Simulation summary

HSE06 predicts that monoclinic Mn2Fe3 (C2/m) has a calculated band gap of 0.0 eV.